Computed values

orthorhombic BiAsO$_{3}$ in No. 33
functional: DFT-r2SCAN
G-modulus: 20 GPa
Young modulus: 49 GPa

orthorhombic CaLu$_{2}$O$_{4}$ in No. 62
functional: DFT-r2SCAN
G-modulus: 75 GPa
Young modulus: 187 GPa

tetragonal Ti$_{4}$Re$_{3}$Pd in No. 123
functional: DFT-r2SCAN
G-modulus: 89 GPa
Young modulus: 236 GPa

rhombohedral ZrTiSn$_{2}$O$_{6}$ in No. 146
functional: DFT-r2SCAN
G-modulus: 21 GPa
Young modulus: 52 GPa

Ca3In2Si3O12 in Ia-3d
functional: DFT-r2SCAN
G-modulus: 71 GPa
Young modulus: 183 GPa

hexagonal NiPt$_{2}$PbSb$_{2}$ in No. 194
functional: DFT-r2SCAN
G-modulus: 38 GPa
Young modulus: 103 GPa

rhombohedral Ra$_{3}$Mo$_{2}$O$_{9}$ in No. 166
functional: r2SCAN+U
G-modulus: 51 GPa
Young modulus: 130 GPa

Y2MgRh2 in P4/mbm
functional: DFT-PBEsol
G-modulus: 30 GPa
Young modulus: 81 GPa

orthorhombic CsAg$_{2}$VS$_{4}$ in No. 40
functional: r2SCAN+rVV10
G-modulus: 6 GPa
Young modulus: 17 GPa

Ru4ZnAl2Sn in P4/mmm
functional: r2SCAN+rVV10
G-modulus: 106 GPa
Young modulus: 273 GPa

orthorhombic BaAu$_{2}$SnSe$_{4}$ in No. 23
functional: DFT-r2SCAN
G-modulus: 10 GPa
Young modulus: 27 GPa

trigonal LuHfTiRu$_{3}$ in No. 156
functional: DFT-r2SCAN
G-modulus: 90 GPa
Young modulus: 233 GPa

NaLaTa2O7 in Cmc21
functional: DFT-r2SCAN
G-modulus: 85 GPa
Young modulus: 212 GPa

MnTi4SnO12 in Cmmm
functional: r2SCAN+U
G-modulus: 116 GPa
Young modulus: 296 GPa

Cu2MgGeO4 in C2/m
functional: DFT-r2SCAN
G-modulus: 65 GPa
Young modulus: 171 GPa

tetragonal CdAs$_{2}$ in No. 98
functional: r2SCAN+rVV10
G-modulus: 22 GPa
Young modulus: 57 GPa